Computed values

Within r2SCAN on HSE06 geometries, ruthenium incorporated on the germanium sublattice (RuGe) in tetragonal germanium(IV) oxide (charge +1, spin 3/2, about D2h symmetry, nucleus: Ge with 6 O at 1.85 to 1.91 Å, 2.93 Å from the atom with the most spin, mean of 2 alike) is found to have an e²qQ/h of ⁷³Ge of 12.7 MHz and a Voronoi atomic spin population ρ of 0.012 electrons.